We ran r²SCAN+rVV10 on a Fe dopant on a Cu site (6-fold site) in η-Cu3Ti3O (1 in 12) and found that its ΔE_sub is 0.07 eV.

When Al6RhIr5(010) (Cmmm) (19.0 Å film) is calculated with PBEsol+DMFT, the maximum long-time d-shell magnetic moment in the paramagnetic phase is 0.074 Bohr magnetons, the largest unscreened (instantaneous) d-shell local moment is 1.120 Bohr magnetons and the quasiparticle mass enhancement factor m*/m_b is 1.020.

We ran rMS-RPBEl on a Te dopant on a Se site (site 4 of 4) in ordered W0.75Mo0.25Se2 (P-6m2) (1 in 24) (remark: doubtful: it includes the strain energy of another functional's geometry) and found that its ΔE_sub is 0.65 eV.

We ran LDA on a neutral W vacancy in MoW4O12 (I4/mmm) (34-atom cell) and found that its electronic density of states near the Fermi level (within about 0.4 eV) is 0.265 states/eV per atom, its spin polarisation in the vicinity of the Fermi level is -5.21 % and its highest spin magnetic moment among all atomic sites is 1.486 Bohr magnetons.

We ran LC-ωPBE on Ag2GeSeTe2 (Cmc21) and found that its calculated energy gap is 5.10 eV.

When ZnIr3V2 (P4/mmm) is calculated with PET-OMat-S (machine-learned potential), the formation energy is -0.44 eV atom⁻¹.

When InGa5AlSb7 (Cm) (close pair) is calculated with CAM-B3LYP+SOC, the calculated maximum bandgap in the neighbourhood of the Fermi energy is 2.732 eV and the calculated electronic gap between occupied and empty levels is 2.732 eV.

We ran PBEsol on Cd3La (P6_3/mmc) and found that its lattice parameter along the a axis is 6.834 angstrom, its unit-cell edge length c is 4.922 angstrom, its mass density is 7.944 g/cm³, its mean NN distance is 3.111 angstrom and its mean bond length at the La site for 12-fold coordination is 3.333 angstrom.

We ran HSE06 on NiK2Cl4 (I4/mmm) and found that its magnetization M is 0.29 μB per atom.

We ran AM05 on a neutral Pt vacancy (site 3 of 4) in Pt9CrNb2 (P4/mmm) (24-atom cell) and found that its electronic density of states near the Fermi level (within about 0.4 eV) is 0.646 states/eV per atom, its spin polarisation in the vicinity of the Fermi level is 38.97 %, its total magnetization of the cell is 8.386 Bohr magnetons and its highest spin magnetic moment among all atomic sites is 3.412 Bohr magnetons.

When Ru2PuSi2(100) (I4/mmm) (4.1 Å film) is calculated with r2SCAN (remark: doubtful: it includes the strain energy of another functional's geometry), the surface energy is 2.16 J/m^2.

When ordered AgZnAl0.25Ga0.75Te3 (P1) is calculated with HSE06, the mean bond length at the Al site for 4-fold coordination is 2.642 angstrom.

When the (100) surface of CaAuAl (P4/nmm) (15.0 Å film) is calculated with r2SCAN, the E_vac − E_F is 3.48 eV.

We ran PBEsol+DMFT on a neutral vanadium-on-Nb antisite (site 2 of 2) in VWNb2S8 (Pmm2) (24-atom cell) and found that its maximum long-time d-shell magnetic moment in the paramagnetic phase is 0.831 Bohr magnetons and its largest unscreened (instantaneous) d-shell local moment is 1.924 Bohr magnetons.

When a Zn dopant on a Mg site (next to 4 Hf and 8 In) in In4HfMg3 (C2/m) (1 in 12) is calculated with PBEsol, the lattice parameter along the a axis is 6.245 angstrom, the b is 6.236 angstrom, the unit-cell edge length c is 9.309 angstrom, the average distance from the dopant site to its 12 nearest neighbors is 3.065 angstrom and the relative change in volume per atom is -0.993 %.

We ran HSE06 on Ir2Ca3Ge4(010) (C2/m) (8.6 Å film) and found that its calculated energy gap is 0.00 eV.

We ran HSEsol on the (11-20) surface of TiIrGe (P-6m2) (6.4 Å film) and found that its E_vac − E_F is 4.51 eV.

We ran HSE12s on an Au dopant on a Pd site in PdNbSi (Pnma) (1 in 8) and found that its electronic density of states near the Fermi level (within about 0.4 eV) is 0.414 states/eV per atom.

We ran HISS on CeTeCl (P4/nmm) and found that its highest spin magnetic moment among all atomic sites is 0.989 Bohr magnetons.

When a sheet of InTe (R-3m) (1 layer) is calculated with r²SCAN+D4+SOC, the directionally averaged hole effective mass (harmonic mean) is 8.657 m₀.

We ran optB88-vdW on Al7Ag2(11-20) (P-31m) (5.1 Å film) (remark: doubtful) and found that its electronic density of states near the Fermi level (within about 0.2 eV) is 0.301 states/eV per atom.

We ran PET-MAD-S 1.6 (machine-learned potential) on a neutral Nb-on-Rh antisite in RhNb3 (P4/mmm) (32-atom cell, Nb-rich) and found that its energy of formation is -0.33 eV.

When an ultrathin sheet of Ta2PtSe6 (C2/m) (1 layer) is calculated with r²SCAN+D3(BJ), the cleaving energy is 0.44 J/m^2.

We ran PET-OMAD-S (machine-learned potential) on the (010) surface of ZrPtGe (Pnma) (7.9 Å film) and found that its surface energy is 2.05 J/m^2.

When Ni2Ti (Fmmm) is calculated with EAM (force field) (remark: doubtful: it relaxed to a cell whose proportions differ from the given one's by over 8%), the average volume per atom is 13.1 A^3/atom.

When Sc10BC (C2/m) is calculated with PBEsol, the electronic density of states near the Fermi level (within about 0.4 eV) is 1.430 states/eV per atom.

When a sheet of TiTe2 (P63mc) (2 layers) is calculated with r²SCAN+D3(BJ), the electronic density of states near the Fermi level (within about 0.2 eV) is 0.414 states/eV per atom.

When a sheet of FeWO4Cl (P4/nmm) (2 layers) is calculated with rVV10 (remark: not the ground state), the calculated energy gap is 0.77 eV.

When Y2MgTe4(001) (C2/m) (13.1 Å film) is calculated with r2SCAN, the E_vac − E_VBM is 4.80 eV.

When Co4YBaP4 (P4/mmm) is calculated with TASK, the electronic density of states near the Fermi level (within about 0.2 eV) is 0.703 states/eV per atom.

We ran PET-MAD-S 1.6 (machine-learned potential) on the (100) surface of Ag3Sn (I4/mmm) (8.4 Å film) and found that its surface energy is 0.82 J/m^2.

We ran HSE06 on a Lu dopant on a Mn site in MnB (Cmcm) (25% Lu) and found that its electronic density of states near the Fermi level (within about 0.4 eV) is 0.268 states/eV per atom, its spin polarisation in the vicinity of the Fermi level is -18.18 %, its total magnetization of the cell is 11.46 Bohr magnetons and its highest spin magnetic moment among all atomic sites is 4.044 Bohr magnetons.